Calculated properties

Crystal; Symmetry; Theory; Result
orthorhombic Zn2AuBa4; Cmcm; DFT (r2SCAN); "resistivity–mean free path product along the worst axis 70.1 ×10⁻¹⁶ Ω m²; degree of spin polarization of the current 9 %"
rhombohedral AuNi2CoSc4; R-3m; DFT (r2SCAN); resistivity–mean free path product along the worst axis 48.6 ×10⁻¹⁶ Ω m²
orthorhombic ZnPt2Ti3; Pmma; DFT (r2SCAN); resistivity–mean free path product along the worst axis 40.3 ×10⁻¹⁶ Ω m²
tetragonal Ag2CeLaSb4; P4mm; r2SCAN+rVV10; "resistivity–mean free path product along the worst axis 212 ×10⁻¹⁶ Ω m²; degree of spin polarization of the current -62 %"
tetragonal Ga5MnSc2; I4/mmm; DFT (r2SCAN); resistivity–mean free path product along the worst axis 19.0 ×10⁻¹⁶ Ω m²
hexagonal GaZnFe4C2; P-6m2; DFT (r2SCAN); resistivity–mean free path product along the worst axis 450 ×10⁻¹⁶ Ω m²
trigonal BiAu14Ca3; P3m1; DFT (r2SCAN); resistivity–mean free path product along the worst axis 44.4 ×10⁻¹⁶ Ω m²
rhombohedral In2CuPd4La; R-3m; DFT (r2SCAN); resistivity–mean free path product along the worst axis 23.0 ×10⁻¹⁶ Ω m²
tetragonal PtPdRhRu; P4mm; DFT (r2SCAN); resistivity–mean free path product along the worst axis 9.98 ×10⁻¹⁶ Ω m²
LaScPt2Zn2; P-3m1; DFT (r2SCAN); resistivity–mean free path product along the worst axis 13.9 ×10⁻¹⁶ Ω m²
monoclinic Au4Pd3Y2; C2/m; DFT (r2SCAN); resistivity–mean free path product along the worst axis 20.5 ×10⁻¹⁶ Ω m²
orthorhombic RhNi2Co3; Fddd; DFT (r2SCAN); "resistivity–mean free path product along the worst axis 9.60 ×10⁻¹⁶ Ω m²; degree of spin polarization of the current 60 %"
orthorhombic WTi; Pmmn; DFT (r2SCAN); resistivity–mean free path product along the worst axis 21.5 ×10⁻¹⁶ Ω m²
tetragonal PaCe4O10; I4/mmm; DFT (r2SCAN); "resistivity–mean free path product along the worst axis 471 ×10⁻¹⁶ Ω m²; degree of spin polarization of the current 100 %"
La3YIn2; Pmc21; DFT (r2SCAN); resistivity–mean free path product along the worst axis 48.0 ×10⁻¹⁶ Ω m²
tetragonal NiHf2Si2; P4/mbm; DFT (r2SCAN); resistivity–mean free path product along the worst axis 27.6 ×10⁻¹⁶ Ω m²